Ta (Im-3m) by the bands' velocities (r2SCAN, with PBEsol's spin-orbit correction) => bare plasma frequency from the r2SCAN functional, after any correction for spin-orbit effects 8.69 eV
ReTcV2 (Fm-3m), spin-orbit: if heavy by the bands' velocities (r2SCAN, with PBEsol's spin-orbit correction) => bare plasma frequency from the r2SCAN functional, after any correction for spin-orbit effects 4.39 eV
Ag2LuPd2 (C2/m), spin-orbit: if heavy by the bands' velocities (r2SCAN, with PBEsol's spin-orbit correction) => bare plasma frequency from the r2SCAN functional, after any correction for spin-orbit effects 5.23 eV
B7Hf4Si (P-6m2), spin-orbit: if heavy by the bands' velocities (r2SCAN, with PBEsol's spin-orbit correction) => bare plasma frequency from the r2SCAN functional, after any correction for spin-orbit effects 6.03 eV
Ba6K2Pt3 (P-3m1), spin-orbit: if heavy by the bands' velocities (r2SCAN, with PBEsol's spin-orbit correction) => bare plasma frequency from the r2SCAN functional, after any correction for spin-orbit effects 2.48 eV
La2Sb4Zn (P-4m2), spin-orbit: if heavy by the bands' velocities (r2SCAN, with PBEsol's spin-orbit correction) => bare plasma frequency from the r2SCAN functional, after any correction for spin-orbit effects 4.26 eV
Ag4LuPd4Sc (Amm2), spin-orbit: if heavy by the bands' velocities (r2SCAN, with PBEsol's spin-orbit correction) => bare plasma frequency from the r2SCAN functional, after any correction for spin-orbit effects 3.77 eV
Au2CsIn3 (P-3m1), spin-orbit: if heavy by the bands' velocities (r2SCAN, with PBEsol's spin-orbit correction) => bare plasma frequency from the r2SCAN functional, after any correction for spin-orbit effects 3.48 eV
Ta3Ru2 (P4/m), spin-orbit: if heavy by the bands' velocities (r2SCAN, with PBEsol's spin-orbit correction) => bare plasma frequency from the r2SCAN functional, after any correction for spin-orbit effects 3.53 eV
Sc3Hf2TaB12 (P6/mmm), spin-orbit: if heavy by the bands' velocities (r2SCAN, with PBEsol's spin-orbit correction) => bare plasma frequency from the r2SCAN functional, after any correction for spin-orbit effects 4.52 eV
BaPt3Zn2 (Cmmm) by the bands' velocities (r2SCAN, with PBEsol's spin-orbit correction) => bare plasma frequency from the r2SCAN functional, after any correction for spin-orbit effects 3.20 eV
Y2BiTe2 (P4/nmm), spin-orbit: if heavy by the bands' velocities (r2SCAN, with PBEsol's spin-orbit correction) => bare plasma frequency from the r2SCAN functional, after any correction for spin-orbit effects 3.82 eV
Ti3SnO (Cmcm) by the bands' velocities (r2SCAN, with PBEsol's spin-orbit correction) => bare plasma frequency from the r2SCAN functional, after any correction for spin-orbit effects 3.22 eV
Ag4LuPd4Y (Amm2), spin-orbit: if heavy by the bands' velocities (r2SCAN, with PBEsol's spin-orbit correction) => bare plasma frequency from the r2SCAN functional, after any correction for spin-orbit effects 3.61 eV
BaCu2KSb2 (Pnnm) by the bands' velocities (r2SCAN, with PBEsol's spin-orbit correction) => bare plasma frequency from the r2SCAN functional, after any correction for spin-orbit effects 3.19 eV
TaMoB2 (Amm2), spin-orbit: if heavy by the bands' velocities (r2SCAN, with PBEsol's spin-orbit correction) => bare plasma frequency from the r2SCAN functional, after any correction for spin-orbit effects 5.91 eV
LuNa2S2 (P-3m1), spin-orbit: if heavy by the bands' velocities (r2SCAN, with PBEsol's spin-orbit correction) => bare plasma frequency from the r2SCAN functional, after any correction for spin-orbit effects 2.44 eV
B4TaZr (P6/mmm), spin-orbit: if heavy by the bands' velocities (r2SCAN, with PBEsol's spin-orbit correction) => bare plasma frequency from the r2SCAN functional, after any correction for spin-orbit effects 7.32 eV
HfPd4Al (I4/mmm), spin-orbit: if heavy by the bands' velocities (r2SCAN, with PBEsol's spin-orbit correction) => bare plasma frequency from the r2SCAN functional, after any correction for spin-orbit effects 3.22 eV
B6HfTi2 (P6/mmm), spin-orbit: if heavy by the bands' velocities (r2SCAN, with PBEsol's spin-orbit correction) => bare plasma frequency from the r2SCAN functional, after any correction for spin-orbit effects 3.83 eV
Ir2SnSb (Pmc21) by the bands' velocities (r2SCAN, with PBEsol's spin-orbit correction) => bare plasma frequency from the r2SCAN functional, after any correction for spin-orbit effects 3.54 eV
Mo3P2Te2 (R3m), spin-orbit: if heavy by the bands' velocities (r2SCAN, with PBEsol's spin-orbit correction) => bare plasma frequency from the r2SCAN functional, after any correction for spin-orbit effects 2.75 eV
Pd2Au3 (C2/m), spin-orbit: if heavy by the bands' velocities (r2SCAN, with PBEsol's spin-orbit correction) => bare plasma frequency from the r2SCAN functional, after any correction for spin-orbit effects 5.49 eV
Ta3B8 (P6/mmm), spin-orbit: if heavy by the bands' velocities (r2SCAN, with PBEsol's spin-orbit correction) => bare plasma frequency from the r2SCAN functional, after any correction for spin-orbit effects 4.54 eV
Ru3Ta5 (R-3m), spin-orbit: if heavy by the bands' velocities (r2SCAN, with PBEsol's spin-orbit correction) => bare plasma frequency from the r2SCAN functional, after any correction for spin-orbit effects 3.76 eV
BiTe2Y3 (Immm) by the bands' velocities (r2SCAN, with PBEsol's spin-orbit correction) => bare plasma frequency from the r2SCAN functional, after any correction for spin-orbit effects 4.59 eV
K2BaTe (I4/mmm), spin-orbit: if heavy by the bands' velocities (r2SCAN, with PBEsol's spin-orbit correction) => bare plasma frequency from the r2SCAN functional, after any correction for spin-orbit effects 2.40 eV
MgHf2ZrN4 (I4/mmm), spin-orbit: if heavy by the bands' velocities (r2SCAN, with PBEsol's spin-orbit correction) => bare plasma frequency from the r2SCAN functional, after any correction for spin-orbit effects 5.93 eV
GeScTeZr (R3m), spin-orbit: if heavy by the bands' velocities (r2SCAN, with PBEsol's spin-orbit correction) => bare plasma frequency from the r2SCAN functional, after any correction for spin-orbit effects 3.83 eV